Calculated properties

PBEsol+DMFT at 600 K with a fixed double counting predicts that Co3Si (I-4, #82) has a proportion of states on the magnetic ions at the poorer edge of the DMFT band gap, defined as 0 if the gap is absent or set by a broad band of 0.00 %.
PBEsol+DMFT at 600 K with a fixed double counting predicts that LaCo2Cu3 (Cmmm) (double counting: fixed, bands: pbesol, kelvin: 600) has a proportion of states on the magnetic ions at the poorer edge of the DMFT band gap, defined as 0 if the gap is absent or set by a broad band of 0.00 %.
PBEsol+DMFT at 600 K with a fixed double counting predicts that MgFeAl2 (Cmcm, #63) (double counting: fixed, bands: pbesol, kelvin: 600) has a proportion of states on the magnetic ions at the poorer edge of the DMFT band gap, defined as 0 if the gap is absent or set by a broad band of 0.00 %.
r2SCAN+DMFT at 600 K gives NaNi4O8 (C2/m, #12) (double counting: following, bands: r2scan, kelvin: 600) a proportion of states on the magnetic ions at the poorer edge of the DMFT band gap, defined as 0 if the gap is absent or set by a broad band of 0.00 %.